Calculated properties

Within r2SCAN+D3(BJ), ordered ZrTe0.75Se1.25 (Cm, no. 8) is found to have a density of states within about 0.4 eV of the Fermi level of 0.133 states/eV per atom, a highest zone-centre vibration of the computed cell of 247.8 cm⁻¹ and an energy of mixing from ZrTe2 and ZrSe2 in the P-3m1 structure of 11.27 meV/atom.
GeK2MgSe4 (I-42m, no. 121) was studied in PBEsol, where its mean electron effective mass equals 0.50 m_e.
O8Ru3W (Immm, no. 71) was studied in PBEsol, where its formation energy equals -1.38 eV/atom.
Within r2SCAN, Hg4MgSe4Te (I-4m2, no. 119) (+3.6% isotropic strain within the (001) plane) is found to have a lattice constant a of 4.582 Å, a lattice constant c of 28.90 Å, a density of 6.953 g/cm³, a mean distance to the nearest neighbour of 2.689 Å, a shortest distance from Se to its first shell of neighbours of 2.609 Å and a longest distance from Se to its first shell of neighbours of 2.713 Å.
Within PBEsol, Na2ZnSiTe4 (I-4) is found to have a theoretical smallest direct gap of 1.672 eV.
Within LDA, Au2Pd3Zr (Cmmm, no. 65) (+1% isotropic strain within the (001) plane) is found to have a density of states within about 0.2 eV of the Fermi level of 0.351 states/eV per atom.
Within PBEsol, AlAs2LaNi2 (P-3m1, no. 164) (remark: doubtful: two programs disagree under PBEsol) is found to have a Drude plasma energy (mean over directions) of 1.834 eV.
perovskite KZnF3 (Pm-3m) was studied in HSE06, where its theoretical smallest direct gap equals 7.859 eV.
Within r2SCAN, CuScZnZr (P4mm, no. 99) is found to have a net magnetic moment of 0.29 μB/atom.
IrSbTe (P213, no. 198) was studied in LDA+U, where its volume equals 21.6 Å³/atom.
Within EAM (force field), Ag3Mo (Pmmm, no. 47) (remark: doubtful: it relaxed to a cell whose proportions differ from the given one's by over 8%) is found to have a shear modulus (Hill average) of 32.02 GPa, a Young's modulus (Hill average) of 87.55 GPa, a Poisson's ratio (Hill average) of 0.367, a longitudinal speed of sound in a polycrystal of 3.890 km/s, a transverse speed of sound in a polycrystal of 1.782 km/s and an elastic Debye temperature of 231.3 K.
Within HSE06, Ba2CaO6Se (Fm-3m, no. 225) is found to have a theoretical band gap of 4.48 eV.
Within PBEsol, BaCaNb2O6 (Fm-3m, no. 225) (under 7.5 GPa) is found to have a volume of 12.6 Å³/atom.
Within r2SCAN, Al2BGaP4 (R3m, no. 160) (+2.4% isotropic strain within the (0001) plane) is found to have a volume of 19.0 Å³/atom.
Within PBEsol+SOC, MnRh2Al3 (P4/mmm) (-0.75% biaxial strain in the (001) plane) is found to have a net magnetic moment of 0.38 μB/atom.
Within r2SCAN, As2SSc3 (Immm, no. 71) (-2% isotropic strain within the (100) plane) is found to have a longest distance from Sc to its first shell of neighbours of 2.689 Å and a strain normal to the (100) plane of 1.230 %.
Within r2SCAN+D3(BJ), BrClH2K4 (P2/m, no. 10) (under 6 GPa) is found to have a volume of 21.8 Å³/atom.
In2Na2OSe3 (C2, no. 5) was studied in HISS, where its lowest optical phonon at the zone centre (negative if imaginary) equals 63.45 cm⁻¹.
Cd2Hg2Se3Te (Pm, no. 6) was studied in r2SCAN, where its lowest optical phonon at the zone centre (negative if imaginary) equals 18.40 cm⁻¹.
Within r2SCAN+rVV10, NiRu5 (P-6m2, no. 187) is found to have a density of states within about 0.2 eV of the Fermi level of 0.915 states/eV per atom.
BaILiO6Sr (R3, no. 146) was studied in CAM-B3LYP, where its theoretical band gap equals 7.34 eV.
diniobium carbide (P-3m1, no. 164) (-3.6% [0001] uniaxial strain) was studied in r2SCAN, where its density of states within about 0.2 eV of the Fermi level equals 0.424 states/eV per atom, its mean Fermi velocity equals 3.371 10⁵ m/s, its energy relative to the unstrained cell equals 24.43 meV/atom and its uniaxial stress, positive in tension equals -15.08 GPa.
Within r2SCAN, CdHgRb2Sb2 (P-6m2, no. 187) is found to have a volume of 37.4 Å³/atom.
Ag6CuIn4Ni (Cm, no. 8) was studied in HISS, where its volume equals 17.8 Å³/atom.
Within HSE12s+SOC, TiZrGe (P4/nmm) is found to have a density of states within about 0.4 eV of the Fermi level of 0.703 states/eV per atom.
AgPtZr (I4mm, no. 107) was studied in PBEsol (remark: without LO-TO splitting), where its highest zone-center phonon frequency equals 212 cm-1.
Within r2SCAN, AuHf5SnZr (Pmm2, no. 25) is found to have a mean distance from Hf to its 14 nearest neighbours of 3.202 Å.
Within PET-MAD-S 1.6+D3(BJ) (machine-learned potential), GaSSeTl (P63mc, no. 186) (ε_biax = +3.6% in the (0001) plane, all other strains zero) is found to have an energy relative to the unstrained cell of 18.75 meV/atom and a mean in-plane stress, positive in tension of 3.012 GPa.
Within PBEsol, tetragonal TlInTe2 (I4/mcm) (at 3 GPa) (remark: without LO-TO splitting) is found to have a highest zone-center phonon frequency of 191 cm-1.
Within WC, AuY4Zn (P4/mmm, no. 123) is found to have a volume of 25.0 Å³/atom.
Within N12, Al2In3P2Sb3 (R3m, no. 160) (+3% [1-100] uniaxial strain) is found to have an energy relative to the unstrained cell of 4.985 meV/atom and a uniaxial stress, positive in tension of 1.949 GPa.
GaPTa (P4/nmm, no. 129) was studied in HSE03, where its lowest optical phonon at the zone centre (negative if imaginary) equals 94.85 cm⁻¹.